tetragonal CGaLa2Y (P4/mmm) was studied in r2SCAN, where its mean interband ε2 from 800 to 2500 nm equals 24. Within r2SCAN, monoclinic Mo2OsTi8 (C2/m) is found to have a mean interband ε2 from 800 to 2500 nm of 50. La4SbTeSe2 (Imma) was studied in r2SCAN+rVV10, where its mean interband ε2 from 800 to 2500 nm equals 9.3. Within r2SCAN+rVV10, Sr3ScZr2As6 (C2/m) is found to have a mean interband ε2 from 800 to 2500 nm of 12. hexagonal GaIrZr (P-62m) was studied in r2SCAN, where its mean interband ε2 from 800 to 2500 nm equals 27. Within r2SCAN, orthorhombic Pd5Pt6Sb (Immm) is found to have a mean interband ε2 from 800 to 2500 nm of 60. tetragonal niobium(II) sulfide (I41md) was studied in r2SCAN, where its mean interband ε2 from 800 to 2500 nm equals 33. trigonal GeRuV (P-3m1) was studied in r2SCAN, where its mean interband ε2 from 800 to 2500 nm equals 28.